Calculated properties

Sr5Pd2Ga (space group I4/mcm) | DFT-r2SCAN | formation energy -0.48 eV per atom
CrPdAu2 (space group Fm-3m) | DFT-r2SCAN | formation energy -0.11 eV per atom
C4H10O (space group P1) | r²SCAN+rVV10 | formation energy -0.31 eV per atom
Fr3Am2Cl8 (space group P-1) | r²SCAN+rVV10 | formation energy -2.39 eV per atom
Sr2Au4In5 (space group Immm) | DFT-r2SCAN | formation energy -0.49 eV per atom
CaZnGe (space group P63/mmc) | DFT-r2SCAN | formation energy -0.62 eV per atom
CaInBi4 (space group Cmcm) | r²SCAN+rVV10 | formation energy -0.23 eV per atom
KBaHgBi (space group F-43m) | r²SCAN+rVV10 | formation energy -0.76 eV per atom
MgPt6Zn8 (space group R-3) | DFT-r2SCAN | formation energy -0.50 eV per atom
RbBiMnSe3 (space group P21/m) | r²SCAN+rVV10 | formation energy -0.92 eV per atom
MoZn5Al8 (space group I-4m2) | DFT-r2SCAN | formation energy 0.00 eV per atom
Ca6Au5As (space group Immm) | DFT-r2SCAN | formation energy -0.91 eV per atom